monoclinic WIr3Si4 (tungsten iridium silicide) in #11; r2SCAN meta-GGA; ρ: 12.84 g/cc; cohesive energy (E_coh): 6.59 eV per atom; density of states at the Fermi level: 0.328 per eV per atom
monoclinic GaGe3N5 in #4; r2SCAN meta-GGA; ρ: 5.37 g/cc; energy relative to the most stable decomposition products: 69 meV atom⁻¹; cohesive energy (E_coh): 4.47 eV per atom
orthorhombic ScAlTiO5 (scandium aluminum titanium oxide) in #62; r2SCAN meta-GGA; ρ: 3.63 g/cc; cohesive energy (E_coh): 6.77 eV per atom
monoclinic TiS3 (titanium sulfide) in #11; r2SCAN+rVV10; ρ: 3.22 g/cc; energy relative to the most stable decomposition products: -24 meV atom⁻¹; cohesive energy (E_coh): 4.68 eV per atom; vs expt.: density 3.22 g/cm³ (pycnometry)
orthorhombic Fe2Co2B (iron cobalt boride) in #51; r2SCAN meta-GGA; ρ: 7.84 g/cc; energy relative to the most stable decomposition products: 121 meV atom⁻¹; cohesive energy (E_coh): 5.12 eV per atom; density of states at the Fermi level: 0.32 per eV per atom
monoclinic Y2ZnRuO6 (yttrium zinc ruthenium oxide) in #14; r2SCAN meta-GGA; ρ: 5.62 g/cc; energy relative to the most stable decomposition products: 111 meV atom⁻¹; cohesive energy (E_coh): 5.85 eV per atom
BaCu3PSe5 in P63/mmc; r2SCAN meta-GGA; ρ: 5.01 g/cc; energy relative to the most stable decomposition products: 294 meV atom⁻¹; cohesive energy (E_coh): 3.38 eV per atom; density of states at the Fermi level: 0.65 per eV per atom
monoclinic PbMgCd4O2(OH)6F4 in #6; r2SCAN+rVV10; ρ: 5.77 g/cc; energy relative to the most stable decomposition products: 13 meV atom⁻¹; cohesive energy (E_coh): 3.78 eV per atom